| crystal | space group | theory | result |
|---|---|---|---|
| LaSnSbO6 | P312 | r²SCAN | VBM shift per unit temperature at room temperature excluding lattice expansion 0.66 meV/K; ZPR_v at fixed lattice constants 357 meV; VBM renormalization at room temperature without thermal expansion 483 meV |
| Rb$_{2}$HgS$_{2}$ (rubidium mercury sulfide) | Pbcm | r²SCAN | VBM shift per unit temperature at room temperature excluding lattice expansion 0.82 meV/K; ZPR_v at fixed lattice constants 144 meV; VBM renormalization at room temperature without thermal expansion 340 meV |
| 3R-MoSeS | - | r²SCAN | VBM shift per unit temperature at room temperature excluding lattice expansion 0.01 meV/K; ZPR_v at fixed lattice constants 4 meV; VBM renormalization at room temperature without thermal expansion 6 meV |
| arsenopyrite-type RhP$_{2}$ | P2$_{1}$/c | r²SCAN | CBM shift per unit temperature at room temperature excluding lattice expansion -0.18 meV/K; conduction band edge shift due to zero-point motion in a fixed cell -40 meV; CB edge energy shift ΔE$_{c}$ at room temperature excluding lattice expansion -72 meV |
| ordered ZnTe$_{0.125}$Se$_{0.875}$ | F$\bar{4}$3m | r²SCAN | VBM shift per unit temperature at room temperature excluding lattice expansion 0.17 meV/K; ZPR_v at fixed lattice constants 35 meV; VBM renormalization at room temperature without thermal expansion 72 meV |